Computed values

With r2SCAN+rVV10, we obtain for the tantalum cobalt copper arsenide TaCo<sub>3</sub>CuAs<sub>4</sub> (P2<sub>1</sub>/m) a volume per atom of 13.9 Å³/atom. Calculations on BiScIrO6 (P21/c) with r2SCAN+rVV10 yield a volume per atom of 12.6 Å³/atom. Calculations on the palladium germanide Pd<sub>3</sub>Ge (I4/mcm) with r²SCAN yield a volume per atom of 14.9 Å³/atom. Calculations on Sr<sub>5</sub>Ru<sub>3</sub> intermetallic (P-3) with r²SCAN yield a volume per atom of 44.4 Å³/atom.